| compound | case | functional | remark | solute segregation energy to the lowest-energy site from a substitutional site in bulk W (negative if bound) [eV] |
|---|---|---|---|---|
| Cu-doped Σ5 (310)[001] symmetric tilt grain boundary of bcc W | solute concentration at the boundary of 1 atom/0.79 nm² | RPBE | the same calculation in r2SCAN missed its lab check | -0.65 |